compound & space group & system & theory & remark & result \\
\hline
1T-ZrS2 & P-3m1 & Nb on Zr's site & r2SCAN+rVV10 with HSE06 band edges & - & ZPL energy for hole capture by the 0 charge state 1.12 eV; d$_{FC}$ (hole capture, initial charge state 0) 0.30 eV; mean phonon energy E$_{ph}$ for capture of a hole by the 0 charge state 35 meV; lower-bound estimate of the Huang–Rhys parameter S for hole trapping in charge state 0 8.7; classical hole capture barrier from the configuration coordinate diagram (initial charge 0) 0.54 eV; emission peak energy for radiative hole capture in charge state 0 0.81 eV \\
SnAuAs & C2, monoclinic & (100) surface plane, top layer As, then Sn & r2SCAN+rVV10 & - & work function φ 5.0 eV \\
HoFeO3 & Pnma & (121) surface, ending in O over 2 O, O and O, from the bulk band edges & HSE06 hybrid DFT & 4f levels left out & ionization energy 7.2 eV \\
4H-SiC & - & arsenic–gallium complex ($\mathrm{As_{Si}}$–$\mathrm{Ga_{Si}}$) & HSE06 hybrid DFT & - & total spin moment for q = 0 0 μ_B \\
PdCuBiS$_{3}$ & P2$_{1}$2$_{1}$2$_{1}$, orthorhombic & (010) surface plane, top layer PdCuBiS3, then PdCuBiS3, pattern: 1 of 2 that end so, from the bulk band edges & HSE06 hybrid DFT & - & electron affinity χ 4.5 eV \\
Pb$_{0.75}$Cr$_{0.25}$S & Fm$\bar{3}$m, cubic & disordered solid solution & r2SCAN+rVV10 & - & E$_{form}$ -0.6 eV per atom \\
Sc$_{2}$Sb & P4/nmm, tetragonal & (001) surface plane, top layer Sc, then Sb & r2SCAN meta-GGA & - & mean in-plane tensile surface stress 0.3 N/m \\
Ru$_{2}$CoBa$_{3}$O$_{9}$ & Cmcm, orthorhombic & (010) surface plane, top layer half a layer of Ba$_{2}$Co$_{2}$, then O & r2SCAN+U & - & height of occupied surface states above the valence-band maximum (VBM) 0.24 eV; depth of empty surface states below the conduction band minimum 0.22 eV; mean in-plane tensile surface stress 0.0 N/m \\